Relaxed structures from a DFT study of these cases:
- bis(cyclopentadienyl)nickel adsorbed on amorphous SiO2 with 4.1 OH per nm²
- the reaction O-H* + NiCp2 → O-Ni(C5H5)* + CpH (NiCp2 = bis(cyclopentadienyl)nickel) on amorphous SiO2 with 4.1 OH per nm²

They can include metastable forms and reference structures, such as a clean host or a free molecule. Learned potentials proposed many of the starting structures, and made any amorphous part.

A slab (C10H22NiO60Si29, net moment 2 μB), relaxed in r2SCAN+rVV10 with the first 34 atoms held:
122
Lattice="12.0481 0 0 -0.1842 12.0409 0 0 0 30" pbc="T T F"
H 6.495 8.504 6
H 1.397 2.37 6.221
H 5.891 4.253 6.189
H 11.44 11.547 6.235
O 0.269 11.591 6.618
O 0.771 2.226 6.933
O 8.161 3.645 7.092
H 10.633 4.226 7.212
Si 6.606 3.958 7.436
Si 6.571 8.685 7.449
Si 0.771 0.764 7.654
O 7.192 10.182 7.744
H 2.94 4.14 7.884
Si 9.444 3.98 8.027
O 5.941 2.668 8.148
O 7.549 7.546 8.092
O 5.076 8.57 8.086
O 2.237 0.405 8.21
O 6.488 5.182 8.481
O 9.145 0.083 8.704
O 11.695 0.874 8.784
O 9.067 5.368 8.81
O 3.884 10.753 8.875
O 9.703 2.679 8.951
Si 7.654 6.183 8.968
Si 7.948 10.878 9.001
Si 3.326 0.06 9.346
Si 10.2 1.178 9.301
Si 4.285 9.267 9.312
O 8.806 9.659 9.647
O 2.968 8.441 9.835
O 6.863 11.426 10.101
O 5.329 9.28 10.562
O 2.308 11.819 10.685
Si 3.012 4.296 9.33
O 3.019 5.893 9.459
O 4.473 1.162 9.661
Si 5.365 2.515 9.668
O 4.38 3.744 9.989
O 1.8 3.6 10.153
O 7.318 6.421 10.535
Si 2.854 7.02 10.572
O 6.531 2.628 10.805
O 10.351 1.095 10.903
Si 9.197 9.471 11.214
O 1.413 6.792 11.28
O 10.685 9.993 11.49
O 11.73 3.275 11.56
O 4.137 7.031 11.579
Si 1.298 3.316 11.671
O 8.999 7.959 11.715
Si 7.108 11.491 11.704
O 9.046 3.177 11.79
Si 10.457 2.358 11.923
Si 4.96 8.404 11.912
O 7.965 0.863 12.029
Si 7.609 2.435 12.005
Si 7.653 7.083 11.965
Si 2.008 0.285 12.138
O 8.18 10.362 12.104
O 1.954 1.916 12.2
O 0.332 11.787 12.373
O 6.407 8.001 12.494
O 1.691 4.578 12.64
Si 1.185 6.125 12.747
O 5.865 11.327 12.727
Si 11.431 10.568 12.801
O 3.968 9.264 12.851
O 7.935 6.045 13.165
O 11.714 6.167 13.33
O 0.242 9.314 13.348
O 2.761 11.63 13.271
O 10.733 1.815 13.414
O 7.116 2.753 13.515
O 1.973 7.177 13.718
O 10.364 11.203 13.871
Si 3.365 10.281 13.957
Si 1.174 8.453 14.364
Si 5.949 11.276 14.378
Si 10.296 0.677 14.465
H 4.047 2.643 14.486
H 7.995 10.376 14.459
Si 8.242 6.446 14.725
O 9.696 7.195 14.743
O 8.735 0.918 14.785
Si 11.191 6.611 14.823
Si 7.386 1.847 14.863
O 2.277 9.506 14.886
O 7.125 10.256 14.858
O 4.566 10.685 14.942
O 6.222 0.728 14.954
C 3.278 3.066 15.115
H 7.002 8.295 15.144
H 1.745 1.44 15.205
O 7.1 7.36 15.378
O 0.141 7.768 15.416
C 2.064 2.432 15.483
H 4.11 5.071 15.641
O 8.381 5.091 15.616
C 3.312 4.349 15.724
O 11.221 0.893 15.778
H 11.878 4.716 15.837
O 11.111 5.313 15.798
H 9.303 4.915 15.879
H 7.585 3.694 16.049
O 7.331 2.756 16.172
C 1.345 3.317 16.334
H 11.1 0.304 16.524
C 2.121 4.509 16.483
H 0.424 3.072 16.844
H 1.872 5.361 17.098
H 5.455 0.977 17.341
Ni 3.225 2.801 17.267
C 4.769 1.482 18
H 3.071 0.044 18.16
C 3.506 0.995 18.429
H 5.808 3.412 18.389
C 4.952 2.777 18.553
C 2.906 1.989 19.249
C 3.8 3.091 19.326
H 1.935 1.927 19.716
H 3.627 4.011 19.862
